Simulation summary

alpha-quartz O2Si (P3221), F in an interstitial position, in its lowest form at each charge | hybrid DFT (HSE06) (remark: not checked against measurements) | min eig(Pij), elastic dipole tensor, q = -1, EF − E_VBM = 0 (positive for expansion): 0.8 eV | elastic dipole tensor, middle principal component, q = -1, EF at VBM, positive if the defect expands the lattice: 5.8 eV | P_max(q = -1, EF = E_VBM), largest eigenvalue of the elastic dipole tensor (positive = expansion): 11.0 eV
HfO4Zr (Pc), Ti-for-Hf substitution, an ordered alloy, in its lowest form at each charge | DFT (r2SCAN) (remark: not checked against measurements) | minimum principal component of the elastic dipole tensor for q = 0 (positive = expansive): -7.1 eV | P2 (q = 0), elastic dipole tensor eigenvalue with P1 ≤ P2 ≤ P3 (positive for expansion): -5.4 eV | largest principal value of the elastic dipole tensor in charge state 0 (positive for lattice expansion): -3.0 eV
beta-N4Si3 (P63/m), B in an interstitial position, in the lowest form on its migration path | DFT (r2SCAN) (remark: not checked against measurements) | min eig(Pij), elastic dipole tensor, q = +1, EF − E_VBM = 0 (positive for expansion): 3.5 eV | elastic dipole tensor, middle principal component, q = +1, EF at VBM, positive if the defect expands the lattice: 6.2 eV | P_max(q = +1, EF = E_VBM), largest eigenvalue of the elastic dipole tensor (positive = expansion): 21.4 eV
monoclinic ZrO2 (P21/c), vacancy of O, in its lowest form at each charge | hybrid DFT (HSE06) (remark: the supercell may bias an open shell's anisotropy; not checked against measurements) | min eig(Pij), elastic dipole tensor, q = +1, EF − E_VBM = 0 (positive for expansion): -3.9 eV | elastic dipole tensor, middle principal component, q = +1, EF at VBM, positive if the defect expands the lattice: -1.0 eV | P_max(q = +1, EF = E_VBM), largest eigenvalue of the elastic dipole tensor (positive = expansion): 0.7 eV
cubic In2O3, complex of F in an interstitial position and H in an interstitial position, in its lowest form at each charge | DFT (r2SCAN) (remark: not checked against measurements) | minimum principal component of the elastic dipole tensor for q = 0 (positive = expansive): 5.8 eV | P2 (q = 0), elastic dipole tensor eigenvalue with P1 ≤ P2 ≤ P3 (positive for expansion): 11.1 eV | largest principal value of the elastic dipole tensor in charge state 0 (positive for lattice expansion): 14.0 eV
monoclinic HfO2 (P21/c), Li in an interstitial position, in the lowest form on its migration path | DFT (PBEsol) (remark: not checked against measurements) | min eig(Pij), elastic dipole tensor, q = +1, EF − E_VBM = 0 (positive for expansion): -2.6 eV | elastic dipole tensor, middle principal component, q = +1, EF at VBM, positive if the defect expands the lattice: 2.3 eV | P_max(q = +1, EF = E_VBM), largest eigenvalue of the elastic dipole tensor (positive = expansion): 7.4 eV
theta-Al2O3 (C2/m), H in an interstitial position, in the lowest form on its migration path | DFT (r2SCAN) (remark: not checked against measurements) | min eig(Pij), elastic dipole tensor, q = -1, EF − E_VBM = 0 (positive for expansion): 2.2 eV | elastic dipole tensor, middle principal component, q = -1, EF at VBM, positive if the defect expands the lattice: 6.8 eV | P_max(q = -1, EF = E_VBM), largest eigenvalue of the elastic dipole tensor (positive = expansion): 12.5 eV
C-type O3Y2, H in an interstitial position, in its lowest form at each charge | hybrid DFT (HSE06) (remark: not checked against measurements) | min eig(Pij), elastic dipole tensor, q = +1, EF − E_VBM = 0 (positive for expansion): 0.2 eV | elastic dipole tensor, middle principal component, q = +1, EF at VBM, positive if the defect expands the lattice: 2.4 eV | P_max(q = +1, EF = E_VBM), largest eigenvalue of the elastic dipole tensor (positive = expansion): 4.8 eV